First-principles data

Q: What does the learned potential PET-MAD, at its own relaxed structure and not DFT's give for Sr3MgThO6 [R-3c]?
A: The volume in a learned potential, at its own relaxed structure is 15.00 Å³ per atom, the formation energy in a learned potential, at its own relaxed structures is -3.209 eV per atom and the energy above rivals in a learned potential, at its own relaxed structures is 107 meV per atom.

Q: What does the learned potential PET-MAD, at its own relaxed structure and not DFT's give for Li2BiNbO6 [R3]?
A: The volume in a learned potential, at its own relaxed structure is 11.71 Å³ per atom, the formation energy in a learned potential, at its own relaxed structures is -1.986 eV per atom and the energy above rivals in a learned potential, at its own relaxed structures is 104 meV per atom.

Task: estimate the the learned potential PET-MAD, at its own relaxed structure and not DFT's result for Zr3Cu10Sb2 [P4/mmm].
Answer: volume in a learned potential, at its own relaxed structure 15.44 Å³ per atom, formation energy in a learned potential, at its own relaxed structures -0.148 eV per atom and energy above rivals in a learned potential, at its own relaxed structures 143 meV per atom

Q: What does the learned potential PET-MAD, at its own relaxed structure and not DFT's give for ThOs3As2 [P6/mmm]?
A: The volume in a learned potential, at its own relaxed structure is 17.42 Å³ per atom, the formation energy in a learned potential, at its own relaxed structures is -0.099 eV per atom and the energy above rivals in a learned potential, at its own relaxed structures is 528 meV per atom.

Task: estimate the the learned potential PET-MAD, at its own relaxed structure and not DFT's result for Zr10Sn3Si3 [P-62m].
Answer: volume in a learned potential, at its own relaxed structure 21.05 Å³ per atom, formation energy in a learned potential, at its own relaxed structures -0.710 eV per atom and energy above rivals in a learned potential, at its own relaxed structures 73 meV per atom

Task: estimate the the learned potential PET-MAD, at its own relaxed structure and not DFT's result for Ba2AuIn [P2_1/m].
Answer: volume in a learned potential, at its own relaxed structure 37.32 Å³ per atom, formation energy in a learned potential, at its own relaxed structures -0.645 eV per atom and energy above rivals in a learned potential, at its own relaxed structures 77 meV per atom

Q: What does the learned potential PET-OMATPES, at its own relaxed structure and not DFT's give for Ba3Gd4O9 [R3]?
A: The volume in a learned potential, at its own relaxed structure is 17.67 Å³ per atom, the formation energy in a learned potential, at its own relaxed structures is -3.399 eV per atom and the energy above rivals in a learned potential, at its own relaxed structures is 23 meV per atom.

Q: What does the learned potential PET-MAD, at its own relaxed structure and not DFT's give for InAcI [P-3m1]?
A: The volume in a learned potential, at its own relaxed structure is 40.58 Å³ per atom, the formation energy in a learned potential, at its own relaxed structures is -1.165 eV per atom and the energy above rivals in a learned potential, at its own relaxed structures is -65 meV per atom.

Task: estimate the the learned potential PET-MAD, at its own relaxed structure and not DFT's result for LiBi2Hf4N3 [P6_3mc].
Answer: volume in a learned potential, at its own relaxed structure 15.93 Å³ per atom, formation energy in a learned potential, at its own relaxed structures -1.185 eV per atom and energy above rivals in a learned potential, at its own relaxed structures 82 meV per atom

Q: What does the learned potential PET-MAD, at its own relaxed structure and not DFT's give for LaScGe2 [Pmmn]?
A: The volume in a learned potential, at its own relaxed structure is 22.95 Å³ per atom, the formation energy in a learned potential, at its own relaxed structures is -0.855 eV per atom and the energy above rivals in a learned potential, at its own relaxed structures is 89 meV per atom.

Q: What does the learned potential PET-OMat, at its own relaxed structure and not DFT's give for PrBiO3 [P3m1]?
A: The volume in a learned potential, at its own relaxed structure is 16.16 Å³ per atom, the formation energy in a learned potential, at its own relaxed structures is -2.232 eV per atom and the energy above rivals in a learned potential, at its own relaxed structures is 30 meV per atom.